Simulation summary

## amorphous Si₂₈B₂₄N₅₄C₈H₁₀ cell representing SiBCN with 8 at.% H, reaction B-N + HF → B-F + H-N of one molecule with one B-N bond, 3-bond average, typical sites
r2SCAN+rVV10 results
remark: this method missed its lab check on reaction energies; the glass is a bond-switching model; this glass's gap and easiest reactions may be those of defects; many such bonds gave no path; at some sites the attacked bond doesn't fully break
energy of reaction from the separated gas molecule and glass, negative when energetically favored: -0.71 eV

## BaAu₅ (P6/mmm, #191), r2SCAN-optimized geometry
LAK + Boltzmann transport with a constant mean free path results
remark: the same calculation in r2SCAN missed its lab check; so anisotropic that a polycrystal's value can lie far from the mean
apparent Hall density at T = 295 K based on the magnitude of the average RH: 3.17 ×10²² cm⁻³
Hall mobility at 295 K normalized to a 1 nm mean free path: 1.42 cm2/V·s

## cubic calcium difluoride, substitutional O impurity at the F site, charge -1, atom: Ca with 1 O at 2.22 Å and 7 F at 2.38 to 2.49 Å, 2.2 Å from the defect
PBEsol ΔSCF on r2SCAN geometries results
remark: such values missed their lab check, which had only other elements
Ca 2p XPS chemical shift relative to the defect-free host: -1.46 eV

## gas-phase dissociative electron attachment e⁻ + ZrCpMe3 → ZrMe3 + Cp⁻
ωB97M-V//ωB97X-D3(BJ) results
remark: not checked against measurements
0 K thermochemical threshold energy: 2.72 eV